Calculated properties

titanium disilicide [Fddd, #70], randomly distributed substitutional Re on Ti sites, 9% of Ti sites, equivalent to 2.9 per 100 total lattice sites by PBEsol → shortest distance from Re to the nearest Re 3.20 Å, shortest distance from Re to the nearest Ti 3.14 Å, shortest distance from Re to the nearest Si 2.52 Å, shortest distance from Ti to the nearest Ti 3.13 Å, shortest distance from Ti to the nearest Si 2.50 Å, shortest distance from Si to the nearest Si 2.48 Å